DFT results

When Heusler Fe2SnTi (+5.4% shear deformation between [001] and [110]) is calculated with PBEsol (remark: without LO-TO splitting), the highest zone-center phonon is 283 cm-1. We ran PBEsol on SrMgZnGa2 (space group I-4m2) (+1.5% biaxial strain in the (110) plane, other dimensions held) (remark: without LO-TO splitting) and found that its highest zone-center phonon is 238 cm-1. When TiIrCoGe (space group I-4m2) (+1% uniaxial strain along [001]) is calculated with r2SCAN (remark: without LO-TO splitting), the highest zone-center phonon is 299 cm-1. We ran PBEsol on GePRu2Sc (space group I4mm) (in the unit cell of LaRu2GeP) (remark: without LO-TO splitting) and found that its highest zone-center phonon is 345 cm-1. We ran PBEsol on GeIn4S3 (space group I4/mmm) (-1% strain applied along the [100] axis) (remark: without LO-TO splitting) and found that its highest zone-center phonon is 215 cm-1. When AgAl4Cu (space group P4/mcc) is calculated with r2SCAN (remark: without LO-TO splitting), the highest zone-center phonon is 314 cm-1. When ω-titanium (-1.5% strain applied along the [0001] axis) is calculated with PBEsol (remark: without LO-TO splitting), the highest zone-center phonon is 227 cm-1. We ran PET-MAD-S 1.6 (machine-learned potential) on CsNbCl6 (space group R-3) (at 4 GPa) (remark: without LO-TO splitting) and found that its highest zone-center phonon is 377 cm-1. When CaH4O2BrCl (space group Imm2) is calculated with MACE-MPA-0 (machine-learned potential) (remark: without LO-TO splitting), the highest zone-center phonon is 3493 cm-1. When Si5Ge (space group P3m1) is calculated with r2SCAN (remark: without LO-TO splitting), the highest zone-center phonon is 506 cm-1. When SSe2Y2 (space group Immm) is calculated with r2SCAN (remark: without LO-TO splitting), the highest zone-center phonon is 266 cm-1. When AuBa2P (space group Fm-3m) is calculated with PBEsol (remark: without LO-TO splitting), the highest zone-center phonon is 147 cm-1. When aluminum monoselenide (space group Pnnm) is calculated with r²SCAN+D4 (remark: without LO-TO splitting), the highest zone-center phonon is 446 cm-1. We ran PBEsol on CdMgS3Sn (space group P3m1) (biaxial ε∥ = -0.5%, (11-20) plane) (remark: without LO-TO splitting) and found that its highest zone-center phonon is 291 cm-1. We ran PBEsol on AlHfTi6 (space group P-6m2) (biaxial ε∥ = +1%, (0001) plane) (remark: without LO-TO splitting) and found that its highest zone-center phonon is 279 cm-1. We ran PBEsol on CsInS2 (space group R-3m) (remark: without LO-TO splitting) and found that its highest zone-center phonon is 277 cm-1.